First-principles data

Calculations on Y₃SbS₆ (#36) with r2SCAN meta-GGA yield an n-type DOS effective mass of 1.7 m0, a NC (300 K) of 5.5e+19 per cm³, an energy separation to the next conduction band of 0.43 eV, a hole effective mass mh* of 1.9 m0, a hole density-of-states effective mass of 3.3 m0 and a 300 K effective density of valence-band states NV of 1.5e+20 per cm³. Calculations on cubic CsK₂Sb with r2SCAN+rVV10 yield an n-type DOS effective mass of 0.49 m0, a NC (300 K) of 8.7e+18 per cm³, an energy separation to the next conduction band of 0.67 eV, a hole effective mass mh* of 1.2 m0, a hole density-of-states effective mass of 7.1 m0 and a 300 K effective density of valence-band states NV of 4.8e+20 per cm³. Calculations on SrGe₂F₆ (#15) with r2SCAN meta-GGA yield an n-type DOS effective mass of 1.9 m0, a NC (300 K) of 6.4e+19 per cm³, an energy separation to the next conduction band of 0.22 eV, a hole effective mass mh* of 6.5 m0, a hole density-of-states effective mass of 6.8 m0 and a 300 K effective density of valence-band states NV of 4.4e+20 per cm³. With r2SCAN meta-GGA, we obtain for NaAg₂GaF₈ (#12) an n-type DOS effective mass of 12 m0, a NC (300 K) of 1e+21 per cm³, an energy difference from the first conduction band to the next with the same spin of 0.03 eV, a hole effective mass mh* of 5.2 m0, a hole density-of-states effective mass of 9.2 m0 and a 300 K effective density of valence-band states NV of 7e+20 per cm³.